Calculated properties

hexagonal Y2O2S, vacancy on the sulfur sublattice, in the growth environment that most promotes this defect | r²SCAN with HSE06 band edges (remark: further charges may be stable) | defect formation energy with EF halfway between the VBM and CBM: -0.56 eV